{"formula": "monoclinic IGZO (InGaZnO4)", "sg": "P2/m", "case": "complex formed by a Zn vacancy and substitutional W on the In site, Ga and Zn ordered in rows, charge +2, spin 1/2, on the In site with 6 O at a mean 2.19 Å, about C1 symmetry, nucleus: In with 6 O at 2.13 to 2.29 Å, 3.27 Å from the atom with the most spin", "xc": "PBEsol on HSE06 geometries", "remark": "not fully relaxed; the isotropic part lacks core polarization", "¹¹⁵In isotropic hyperfine constant [MHz]": -14.7, "¹¹⁵In dipolar hyperfine coupling T (A∥ = A_iso + 2T) [MHz]": -0.20}
{"formula": "F-covered monoclinic HfO2(-111), 18.3 F atoms/nm²", "case": "reaction Hf(NH2)* + F* + NH3(g) → Hf(NH2)2* + HF(g) at a top Hf atom (originally bonded to already come out onto the surface, 6.3 Å from its site, and has 6 F), in a rebuilt form of the surface, 1.31 nm² cell", "xc": "r²SCAN+rVV10", "remark": "not checked against measurements; the surface has many rebuilt forms, and lower ones may exist; the surface is metastable, as it has a lower form", "ΔE of ligand uptake [eV]": 0.73}
{"formula": "Al(CH3)2Br(ads) on Mo(321)", "xc": "rev-vdW-DF2", "remark": "this method missed its lab check on binding energies; some starts fell apart, so it may be short-lived", "adsorption free energy in the harmonic approximation at 200 °C and 10 Pa [eV]": -1.47, "adsorption free energy in the harmonic approximation at 300 °C and 10 Pa [eV]": -1.18, "adsorption free energy in the harmonic approximation at 400 °C and 10 Pa [eV]": -0.88}
{"formula": "densified vitreous SiO2", "case": "one HF molecule, at one cell's lowest site, centred 2.53 Å from the nearest atom of the undisturbed glass, closest contact H to O 1.63 Å", "xc": "PBE0-D3(BJ) on r²SCAN+rVV10 geometries", "remark": "not checked against measurements; the glass is a bond-switching model", "dissolution energy (referenced to the free gas, negative if favorable) [eV]": -0.29}
{"formula": "W (110), bare", "case": "(cyclopentadienyl)tris(dimethylamido)hafnium adsorbed on a full inhibitor layer of 2,2,6,6-tetramethyl-3,5-heptanedione (enol) (bound by Hthd → C11H19O2* + ½ H2; 1.3 per nm²), 1.48 nm² cell, gas at 10 Pa", "xc": "transition-state theory on optB88-vdW//r²SCAN+rVV10", "remark": "not checked against measurements; with estimated vibrations", "log10 θ_mol,eq (fractional, non-reactive) at 250 °C": -7.2}
{"formula": "Si(100)-(2×1), with one Cl on each dimer atom", "case": "etch step (*Si)2SiCl2 + H2O(g) → (*Si)SiCl2(OH) + *SiH (H2O breaking the Si-Si back bond; once the site has reacted with 1 Cl2), 1.18 nm² cell", "xc": "rev-vdW-DF2//r²SCAN+rVV10", "remark": "r2SCAN+rVV10 missed its lab check on barriers; includes the strain of a crowded layer", "intrinsic activation barrier (referenced to the adsorbed reactants) [eV]": 0.24, "transition-state energy minus the sum of the isolated reactant energies [eV]": 0.10, "reverse activation energy [eV]": 1.48, "effective barrier (largest energy rise from an earlier to a later state along the pathway) [eV]": 0.24}
{"formula": "amorphous In-Zn-O with In:Zn = 1:5", "case": "Zn atom (bonded to 3 O and 1 H; to 4 O without the defect; 1.67 Å from the defect) at interstitial H (charge -1; as H on metal; nearest metals Zn at 1.7 Å, Zn at 1.7 Å, In at 2.7 Å, In at 3.0 Å and Zn at 3.0 Å)", "xc": "r2SCAN", "remark": "not checked against measurements; a learned potential made the glass; usually not the lowest form at this charge; without the cell's charged background, about 0.2 eV higher per unit of positive charge; with the core hole its sign may differ", "initial-state zinc 1s core-electron binding energy minus its mean value in the film without defects [eV]": 0.39, "change in the atom's initial-state Zn 1s binding energy on introducing the defect [eV]": 0.28}
{"formula": "gaseous Mo(MeCp)(CO)(NO)", "case": "name: carbonyl(methylcyclopentadienyl)(nitrosyl)molybdenum", "xc": "binary-encounter-Bethe (BEB) theory on Hartree-Fock orbitals with an ωB97M-V threshold", "remark": "not checked against measurements; its ionization threshold is unsure; Hartree-Fock's electronic state may differ from DFT's", "maximum total electron ionization cross section σ_max [Å²]": 23.8, "electron kinetic energy at the ionisation cross-section peak (E_peak) [eV]": 79}